Calculated properties

At the PBEsol level, cubic F6Tl2V (Fm-3m) shows a calculated energy band gap of 0.00 eV.